Computed values

Within MS-B86bl, TiNbGaAl in Pmmm, no. 47 is found to have an electronic density of states near the Fermi level (within about 0.4 eV) of 0.540 states/eV per atom. Ta_Zr in Zr3Zn3N in Fd-3m, no. 227 (1 of 12 replaced) was studied in r2SCAN+SOC, where its electronic density of states near the Fermi level (within about 0.4 eV) equals 0.593 states/eV per atom. Sc_Nd in CaCu5-type NdPt5 (1 of 6 replaced) was studied in PBEsol, where its electronic density of states near the Fermi level (within about 0.4 eV) equals 1.463 states/eV per atom, its spin polarization near the Fermi level equals 56.12 %, its total spin moment m_s of the cell equals 15.71 Bohr magnetons and its maximum atom-resolved spin moment equals 3.186 Bohr magnetons. Within LDA, Si_W^0 in NbWSiC3 in P3m1, no. 156 (24-atom supercell) is found to have an electronic density of states near the Fermi level (within about 0.4 eV) of 0.380 states/eV per atom. Within HSE06, Cl_S in AgCu2GaS4 in I-42m, no. 121 (1 of 16 replaced) is found to have an electronic density of states near the Fermi level (within about 0.4 eV) of 0.484 states/eV per atom. Within rMS-RPBEl, V_Al^0 in Hf2Cr3Al in R-3m, no. 166 (24-atom supercell) is found to have an electronic density of states near the Fermi level (within about 0.4 eV) of 1.198 states/eV per atom. BaPdAlSi2 in I-4m2, no. 119 was studied in LAK, where its electronic density of states near the Fermi level (within about 0.4 eV) equals 0.269 states/eV per atom. Within LDA, V_Ge^0 in TiSiGe in Fdd2, no. 43 (36-atom supercell) is found to have an electronic density of states near the Fermi level (within about 0.4 eV) of 0.471 states/eV per atom. Within LDA, Hf3S4Te2 in P-3m1 is found to have an electronic density of states near the Fermi level (within about 0.4 eV) of 0.235 states/eV per atom. Within HSE06, Ag7Cu2 in P-3m1, no. 164 is found to have an electronic density of states near the Fermi level (within about 0.4 eV) of 0.226 states/eV per atom. Within LDA, CrNi2Rh in P4/mmm, no. 123 is found to have an electronic density of states near the Fermi level (within about 0.4 eV) of 1.296 states/eV per atom, a spin polarization near the Fermi level of 51.72 % and a maximum atom-resolved spin moment of 1.824 Bohr magnetons. Within SCAN, Na_In in fluorite-type PtIn2 (1 of 16 replaced) is found to have an electronic density of states near the Fermi level (within about 0.4 eV) of 0.376 states/eV per atom. ruthenium diboride in Pmmn, no. 59 was studied in BEEF-vdW, where its electronic density of states near the Fermi level (within about 0.4 eV) equals 0.253 states/eV per atom. Cu2AsSe2S in Cmc21 was studied in HSE12, where its electronic density of states near the Fermi level (within about 0.4 eV) equals 0.359 states/eV per atom. La_i^0 in La2Cu6P3 in P31m, no. 157 (33-atom supercell) was studied in HSE06, where its electronic density of states near the Fermi level (within about 0.4 eV) equals 0.273 states/eV per atom. Within PBEsol, Be2Cd2SnPb3As8 in C2, no. 5 is found to have an electronic density of states near the Fermi level (within about 0.4 eV) of 0.142 states/eV per atom and a mixing energy relative to BeCdSn2As4 and BeCdPb2As4 in the I-4 structure of -1.948 meV atom⁻¹. Within OFR2, Ta6W5Mo in Immm, no. 71 is found to have an electronic density of states near the Fermi level (within about 0.4 eV) of 0.777 states/eV per atom. Within LDA, Ge substituting for Sb (7-fold site) in Ba2SrSn2Sb4 in C2/m (1 in 16) is found to have an electronic density of states near the Fermi level (within about 0.4 eV) of 0.273 states/eV per atom. La_Sc in rock-salt scandium monoselenide in Fm-3m, no. 225 (1 of 16 replaced) was studied in r2SCAN, where its electronic density of states near the Fermi level (within about 0.4 eV) equals 0.641 states/eV per atom. Ni substituting for Au in MnAuZn6 in P4/mmm (1 in 4) was studied in r2SCAN, where its electronic density of states near the Fermi level (within about 0.4 eV) equals 0.283 states/eV per atom, its spin polarization near the Fermi level equals -23.09 %, its total spin moment m_s of the cell equals 14.36 Bohr magnetons and its maximum atom-resolved spin moment equals 3.720 Bohr magnetons. Within HSEsol, Ga_V in D022 vanadium trialuminide in I4/mmm, no. 139 (1 of 9 replaced) is found to have an electronic density of states near the Fermi level (within about 0.4 eV) of 0.230 states/eV per atom. Ti3Fe2Al in P4/mmm, no. 123 was studied in LAK (remark: doubtful: a missing or small moment may come from starting with too little spin, or none), where its electronic density of states near the Fermi level (within about 0.4 eV) equals 0.653 states/eV per atom. Y_Zr (site 2 of 2) in Ni3Ti-type ZrPt3 (1 of 8 replaced) was studied in r2SCAN+D3(BJ)-ATM, where its electronic density of states near the Fermi level (within about 0.4 eV) equals 0.317 states/eV per atom. Cd substituting for Al in beta1-Cu3Al in Fm-3m (1 in 8) was studied in PBEsol, where its electronic density of states near the Fermi level (within about 0.4 eV) equals 0.272 states/eV per atom. Within PBEsol, RhPt4 in R-3m, no. 166 is found to have an electronic density of states near the Fermi level (within about 0.4 eV) of 1.531 states/eV per atom. Nb_i^0 in TaNbMo2P4 in P3m1, no. 156 (48-atom supercell) was studied in vdW-DF2 (remark: doubtful: a label or description may not fit the structure that was computed), where its electronic density of states near the Fermi level (within about 0.4 eV) equals 0.457 states/eV per atom. V_Pd^0 (8-fold site) in Sc2ZrPd3 in P4/mmm, no. 123 (24-atom supercell) was studied in HSE06, where its electronic density of states near the Fermi level (within about 0.4 eV) equals 0.754 states/eV per atom. Al_Ga in Zr6AuGa in Pm-3, no. 200 (1 of 4 replaced) was studied in r2SCAN, where its electronic density of states near the Fermi level (within about 0.4 eV) equals 0.872 states/eV per atom. Within rev-vdW-DF2, Ga substituting for Sn in SnSi7 in P21/m (1 in 8) is found to have an electronic density of states near the Fermi level (within about 0.4 eV) of 0.113 states/eV per atom. Au_Pd^0 in Ba3Pd4Au4 in I-42m, no. 121 (33-atom supercell) was studied in v2-sregTM (remark: doubtful: the average over energy may be far from the value at the Fermi level itself, and can even change the other way), where its electronic density of states near the Fermi level (within about 0.4 eV) equals 0.225 states/eV per atom. CoGe2 in Fm-3m was studied in LDA, where its electronic density of states near the Fermi level (within about 0.4 eV) equals 0.458 states/eV per atom. V_Pt^0 (site 5 of 5) in Pt5SSe8Te in P3m1, no. 156 (45-atom supercell) was studied in rev-vdW-DF2, where its electronic density of states near the Fermi level (within about 0.4 eV) equals 0.302 states/eV per atom.